Calculated properties

Within GGA-PBEsol, ScNiSi (scandium nickel silicide) (#189) is found to have a formation energy from the elements of -0.86 eV per atom.
Within r²SCAN, cubic perovskite lanthanum aluminate is found to have a unit-cell edge length a of 3.787 Å, a crystallographic density D_x of 6.539 g/cm^3 and an avg. NN distance r_NN of 2.050 Å. As measured, it has a = 3.79 Å (perovskite, cubic perovskite cell). As measured, LaAlO3 (rhombohedral perovskite, R-3c) has a density of 6.51 g/cm³.